| compound | symmetry | case | method | electronic density of states near the Fermi level (within about 0.4 eV) [states/eV per atom] |
|---|---|---|---|---|
| ScHf2Si2 | P4/mbm | Al substituting for Si, 1 in 12 | HSE06 | 0.639 |